First-principles data

r2SCAN gives neutral V(Cu) in tetragonal Cu₂CdSiSe₄ (I-42m) (Cu-rich) a defect formation energy of 0.2 eV.